Simulation summary

Crystal & Case & Functional & Remark & BE(O 1s) relative to E_vac of the surface prior to adsorption (single-line experimental calibration) [eV] & ΔEB(O 1s) relative to the substrate line [eV] \\
\hline
clean m-HfO2(001) & O atom (bonded to O and 2 Hf of the surface) of adsorbed atomic O, surface coverage 0.95 nm⁻² & PBEsol ΔSCF on r2SCAN+rVV10 geometries & its lab check passed, but had no case like this; the surface is metastable, as it has a lower form; less sure, as electrons probably drifted into a level that the hole pulls down & 537.91 & 1.72 \\